Simulation summary

1. anti-Ruddlesden–Popper Ca4As2O: MACE-MPA-0 (machine-learned potential) mean atomic volume 23.3 Å^3/atom
2. SnBaO2 in No. 28: r2SCAN meta-GGA electron band mass 0.44 m_e
3. ZnSe, -1% biaxial strain in the (111) plane: GLLB-SC calculated minimum direct band gap 2.114 eV; vs experiment: unstrained ZnSe (F-43m): band gap = 2.58 eV (298 K, direct)
4. HgPbBr4, free-standing 2D crystal: PET-OMat-S (machine-learned potential) ΔEf -0.81 eV atom⁻¹
5. TiW2 in Cmmm, -1.5% biaxial strain in the (001) plane: MACE-MPA-0 (machine-learned potential) mean atomic volume 15.8 Å^3/atom
6. H2TeO3 in No. 1: rev-vdW-DF2 calculated minimum direct band gap 3.524 eV
7. ScGaN2 in P3m1: r2SCAN meta-GGA calculated minimum direct band gap 2.809 eV
8. Cd6S5Se in No. 115: DFT (PBEsol) mean atomic volume 25.2 Å^3/atom
9. SbInSe2Te in No. 160: SevenNet-0+D3(BJ) (machine-learned potential) elastic constant C44 6.08 GPa, polycrystalline Poisson's ratio ν (Hill average) 0.436
10. WMoSe2Te2 in P3m1: PBE+D3(BJ) lowest optical phonon frequency at Γ (imaginary shown as negative) 29.65 cm⁻¹
11. ordered Sc0.875In0.125N in No. 12: DFT (PBE) mean atomic volume 11.7 Å^3/atom
12. V2O4Se in No. 12, at 6 GPa: DFT (PBEsol) lattice parameter along the a axis 8.226 Å, unit-cell edge length b 6.797 Å, lattice parameter c 5.320 Å, ρ 3.459 g/cm^3, ⟨dNN⟩ 1.839 Å, average distance from the V site to its 4 nearest neighbors 1.756 Å
13. Al6NbW in No. 12: PET-OMat-S (machine-learned potential) ΔEf -0.28 eV atom⁻¹
14. TiRuBi2O6 in No. 148: DFT (PBE) harmonic average of the effective mass of holes over crystal directions 1.610 m_e
15. PdPtNb6 in No. 123, +1% biaxial strain in the (110) plane: r²SCAN+rVV10 electronic DOS in a window of about ±0.2 eV centered on the Fermi energy 0.974 states/eV per atom
16. GaAlZr10Sb6 in No. 162: DFT (PBEsol) ΔEf -0.82 eV atom⁻¹